DFT results

Q: What does PBEsol give for KAg2PCl6 [R3] (+3% biaxial strain in the (0001) plane) (remark: doubtful)?
A: The hole mass (harmonic mean over directions) is 2.620 m_e.

Q: What does mBJ give for layered perovskite O4Sr2Ti (+0.5% (001) biaxial strain)?
A: The hole mass (harmonic mean over directions) is 1.820 m_e.

Task: estimate the HSE06+D3 result for GaO3Y [P4mm] (remark: doubtful).
Answer: hole mass (harmonic mean over directions) 0.943 m_e

Task: estimate the GLLB-SC result for Bi4P2Se3 [P-3m1].
Answer: hole mass (harmonic mean over directions) 0.367 m_e

Q: What does r2SCAN+SOC give for CaGe2O8Pb3 [C2] (remark: doubtful)?
A: The hole mass (harmonic mean over directions) is 1.830 m_e.

Task: estimate the SCAN+rVV10 result for Cs8SSeTe2 [P2/m] (remark: doubtful).
Answer: hole mass (harmonic mean over directions) 2.285 m_e

Task: estimate the r2SCAN result for LaNO2Ti [Pmma].
Answer: hole mass (harmonic mean over directions) 0.497 m_e

Task: estimate the PBEsol result for 15R-CSi (-0.8% strain applied along the [1-100] axis).
Answer: hole mass (harmonic mean over directions) 0.730 m_e, energy relative to the unstrained cell 0.983 meV/atom and uniaxial stress, positive in tension -3.751 GPa
As measured, unstrained CSi (alpha, wurtzite, P63mc) has a hole mass of 1 m_e (300 K).